r2SCAN meta-GGA gives Hf4NiZn in P4/mcc a volume-normalized absorption cross section of a small nanosphere in water (400–700 nm) of 20 μm²/μm³ and a volume-normalized absorption cross section of a small nanosphere in water (700–1350 nm) of 5.0 μm²/μm³.
r2SCAN meta-GGA gives FH2Na3 in C2/c, No. 15 an enthalpy of formation of -1.17 eV atom⁻¹.
r2SCAN meta-GGA predicts that BLaPd3Pt in P6/mmm, No. 191 has a reflectivity at 450 nm of 53 %, a reflectivity at 550 nm of 56 %, a reflectivity at 633 nm of 56 % and a reflectivity at 650 nm of 55 %.
HSE06 hybrid DFT predicts that Tl3CeY2Te6 in C2/m has a calculated electronic band gap of 1.12 eV.
r2SCAN meta-GGA gives KPO2F2 in Pnma a m_e* of 0.58 mₑ.
r2SCAN meta-GGA gives As4Hf3Sc in I4/mmm, No. 139 an ε_1 at 633 nm of 3.5 and an imaginary part of the relative permittivity at 633 nm of 8.6.
r²SCAN + SOC gives Cs2SbI5 in I4mm a bandgap (r2SCAN, SOC included) of 2.06 eV.
r²SCAN+rVV10 gives C8H12MgN2O8 in P21/c an enthalpy of formation of -0.81 eV atom⁻¹.
r²SCAN+rVV10 gives Br3SiTb3 in I4_132, No. 214 a V_zz(Si) of -0.08 ×10²¹ V/m², a silicon electric field gradient (EFG) asymmetry parameter of 0.00, a V_zz(Br) of 6.27 ×10²¹ V/m², a bromine electric field gradient (EFG) asymmetry parameter of 0.07, a magnitude of e²qQ/h at the Br site of 46.8 MHz and a highest ν_NQR(Br) of 23.4 MHz.
r2SCAN meta-GGA gives ScZr2Zn in P4mm an average QTAIM atomic volume of Sc of 13.8 Å³, an average QTAIM atomic volume of Zr of 23.4 Å³ and an average QTAIM atomic volume of Zn of 23.6 Å³.
HSE06 hybrid DFT predicts that Ac2FeLiO6 in Fm-3m, No. 225 has a calculated direct gap E_g^dir of 2.80 eV and a calculated SOC-corrected band gap of 2.49 eV.
r²SCAN shifted to the HSE06 gap gives Li6STe2 in I4/mmm, No. 139 a long-wavelength limit of the optical refractive index n_∞ of 2.12, an ε_∞ of 4.48, a refractive index n (λ = 589 nm) of 2.21, a long-wavelength birefringence of 0.024, an optical birefringence at 589 nm of 0.030 and an Abbe coefficient of 17.
r2SCAN meta-GGA predicts that hexagonal magnesium diboride has a B 2p PDOS per atom integrated over occupied states of 2.9 and an occupied B 2p band centre relative to E_F of -3.87 eV.
r²SCAN + SOC predicts that Ba2F9FrZn2 in R3m, No. 160 has a spin splitting of the valence band of 2 meV and an energy separation of the spin-split conduction bands of 0.00 meV.
r2SCAN meta-GGA predicts that B6Co12Pr in R-3m, No. 166 has a V_zz(B) of 0.68 ×10²¹ V/m², a boron electric field gradient (EFG) asymmetry parameter of 0.61, a magnitude of e²qQ/h at the B site of 0.670 MHz and a highest ν_NQR(B) of 0.356 MHz.
r2SCAN meta-GGA predicts that Ag2Zn5 in C2/m has a 4d-projected local density of states at the Fermi level per eV per silver atom of 0.027 and a 3d-projected local density of states at the Fermi level per eV per zinc atom of 0.004.
r2SCAN meta-GGA predicts that Co2Si7Y3 in Amm2, No. 38 has a ρ_calc of 4.86 g/cm³.
r²SCAN+rVV10 gives C26H32CaN2O14P2 in P-1, No. 2 an average volume per atom of 9.2 Å³ per atom.
r²SCAN+rVV10 gives Ce3HfK3S8 in R-3m, No. 166 a magnitude of e²qQ/h at the Hf site of 201 MHz and a highest ν_NQR(Hf) of 43.0 MHz.
r2SCAN meta-GGA predicts that Ba2CaRhO6 in Fm-3m has a V_zz(Ba) of 0.49 ×10²¹ V/m², a barium electric field gradient (EFG) asymmetry parameter of 0.00, a magnitude of e²qQ/h at the Ba site of 2.80 MHz, a highest ν_NQR(Ba) of 1.40 MHz, a V_zz(Ca) of 0.00 ×10²¹ V/m² and a V_zz(Rh) of -0.044 ×10²¹ V/m².
r2SCAN meta-GGA predicts that LiSc(CO3)2 in R-3 has an enthalpy of formation of -2.25 eV atom⁻¹.
r²SCAN+U gives Co2O12RuSr6 in C2/m, No. 12 a magnetization of 0.25 T and an electron spin polarisation at ε_F of 100 %.
r2SCAN meta-GGA gives Ir4Mn3V in Pmmm, No. 47 a nearest-neighbour bond length d(Mn–Ir) of 2.62 Å and a nearest-neighbour bond length d(V–Ir) of 2.62 Å.
r2SCAN meta-GGA gives PtRhSi2Y in I-4m2, No. 119 a DOS at the Fermi level of 0.48 per eV per atom.
HSE06 hybrid DFT gives C9H6N2O in P-1, No. 2 a calculated direct gap E_g^dir of 4.30 eV and a calculated SOC-corrected band gap of 4.26 eV.
r²SCAN+rVV10 gives Tl2CuSnBr5 in Cmc21 a mean Bader charge on thallium atoms of 0.68 e, a mean Bader charge on copper atoms of 0.52 e, a mean Bader charge on tin atoms of 1.18 e and a mean Bader charge on bromine atoms of -0.61 e.
r2SCAN meta-GGA gives Mn6Co5Ru in Immm a 3d-projected local density of states at the Fermi level per eV per manganese atom of 0.64, a 3d-projected local density of states at the Fermi level per eV per cobalt atom of 0.61 and a 4d-projected local density of states at the Fermi level per eV per ruthenium atom of 2.08.
r2SCAN meta-GGA predicts that Ga3Ni2 in P-3m1, No. 164 has an ε″ (interband, 3 eV) of 13 and an ε″ (interband, 5 eV) of 12.
r2SCAN meta-GGA predicts that Co2NV4 in Fd-3m, No. 227 has a nearest-neighbour bond length d(V–N) of 2.01 Å and a nearest-neighbour bond length d(V–Co) of 2.33 Å.
r2SCAN meta-GGA gives B6Fe12La in R-3m, No. 166 a ρ_calc of 7.13 g/cm³.
r2SCAN meta-GGA predicts that NScZr3 in Pm-3m, No. 221 has an elastic shear modulus of 63.9 GPa, an E of 164 GPa, a Poisson's ratio ν of 0.29, a ρ_calc of 5.80 g/cm³, an incompressibility K of 128 GPa and a universal anisotropy index A^U of 0.36.
r2SCAN meta-GGA gives MgPd14Sc in P4/mmm, No. 123 a DOS at the Fermi level of 1.05 per eV per atom.